DFT results

Within HSE06 + one-dimensional multiphonon theory, Tc on Hf's site in monoclinic HfO2 in P21/c (net spin 1 μB at charge -2 and 0 μB at charge -3) (remark: one charge is never the lowest (negative U); a lower electronic state was found; the carrier changes its orbital on the way; one vibration describes it poorly; such values missed their lab check badly, and real capture can be far faster) is found to have an electron trapping cross-section at room temperature, direct multiphonon mechanism, trap charge -2 before capture of 1.2e-22 cm², an electron trapping cross-section at 450 K, direct multiphonon mechanism, trap charge -2 before capture of 1.2e-20 cm², a direct multiphonon electron capture coefficient at room temperature for the defect in charge state -2 of 1.1e-15 cm³/s and an Eσ for electron capture near 300 K, initial charge state q = -2 of 0.34 eV. Within r2SCAN, a Ti atom (bonded to 5 N at 2.02 to 2.15 Å and 1 O at 2.49 Å; in the electrode's outer plane) in a stack of a-SiO2 between two TiN(001) contacts (1.7 extra O/nm²) (remark: one small model of the interface) is found to have a Bader charge on Ti in the ground state of 1.91 e. the gas-phase dissociation TiCp(NMe2)3 → Ti(NMe2)3 + Cp was studied in ωB97M-V//ωB97X-D3(BJ) (remark: not checked against measurements), where its bond dissociation energy (BDE) at 0 K equals 3.27 eV. Within r²SCAN+rVV10, tetragonal (P42/nmc) ZrO2 with Y on 9.38% of the cation sites and V on 9.38% of the cation sites (stress-free, one quasi-random Zr26Y3V3O64 cell) (remark: not checked against measurements) is found to have a BH of 187 GPa and a Hill shear modulus, GH of 54 GPa.